DFT results

Formula; Symmetry; Functional; Remark; Formation energy [eV/atom]; measured
rhombohedral ZnPbAs₂; R3m, #160; r2SCAN; -; -0.10; -
tetragonal Mo₂IrZn; P4/mmm, #123; HSE06; -; 0.07; -
orthorhombic Ba₃TaN₃; Cmcm, #63; SG4; doubtful: it includes the strain energy of another functional's geometry; -0.78; -
Zn6S5Se; R3m; PET-OMAD-S (machine-learned potential); -; -0.80; -
Hf2S3Se; C2/m; rVV10; -; -1.58; -
orthorhombic TaCo₃; Pmmn, #59; LDA; doubtful: it includes the strain energy of another functional's geometry; -0.18; -
orthorhombic VHf₂WC₄; Pmmm, #47; r2SCAN; -; -0.58; -
tetragonal Li₂HgPbO₄; I4̄2m, #121; WC; doubtful: it includes the strain energy of another functional's geometry; -1.14; -
orthorhombic In₃AlSb₄; Amm2, #38; r2SCAN; -; -0.24; -
tetragonal W₂RuPt; P4/mmm, #123; PET-MAD-S 1.6 (machine-learned potential); -; -0.17; -
RhPtAl2; Pmmm; PBEsol; -; -1.01; -
rhombohedral Nb₂WB₆; R3̄m, #166; OFR2; -; -0.50; -
rhombohedral Ag₂Cu₃Al₃; R32, #155; HSE06; -; -0.06; -
orthorhombic Ag₂HfSe₃; Imm2, #44; PBEsol; -; -0.51; -
monoclinic Au₃Al₂GaSe₆; C2/m, #12; r2SCAN; -; -0.53; -
rhombohedral Na₃Ag₃Sb₂; R3̄m, #166; r2SCAN; -; -0.33; -
orthorhombic CuC₄N₃; Ima2, #46; rVV10; -; 0.31; -
orthorhombic CdGePAs; I2₁2₁2₁, #24; r2SCAN+rVV10; -; -0.14; -
cubic hafnium monosilicide; F4̄3m, #216; r2SCAN; -; 0.46; HfSi (Pnma): formation enthalpy -142 kJ/mol (298 K)
orthorhombic In₄GaAs₄P; Imm2, #44; MACE-MPA-0 (machine-learned potential); -; -0.26; -
monoclinic Ba₄SnSiO₈; Pm, #6; r2SCAN; -; -2.77; -
orthorhombic SnSiC; Imm2, #44; r2SCAN+D3(BJ); -; 0.56; -
cubic V₃In; Pm3̄n, #223; PBEsol; -; 0.13; -
tetragonal CaAuPtGe₂; I4̄m2, #119; PBEsol; -; -0.59; -
rhombohedral Al₃BAs₄; R3m, #160; r2SCAN; -; -0.33; -
orthorhombic Pd₆CuAu₂Zn₃; Cmmm, #65; r2SCAN; -; -0.39; -
rhombohedral CsLuSeTe; R3m, #160; r2SCAN; -; -1.73; -
Pd2AgZn; P4/mmm; HSE06; -; -0.49; -
trigonal HfZrSe₃Te; P3m1, #156; r2SCAN; doubtful: it includes the strain energy of another functional's geometry; -1.42; -
Y3N2; R-3m; r2SCAN; -; -1.53; -
InHfF5; Imm2; SevenNet-0 (machine-learned potential); doubtful; -3.18; -
hexagonal Fe₃Sn₂Pb; P6̄m2, #187; r2SCAN+rVV10; -; 0.14; -